DFT results

r²SCAN run on InVMoO7 [R-3] finished: total magnetic moment per atom = 0.00 μ_B/atom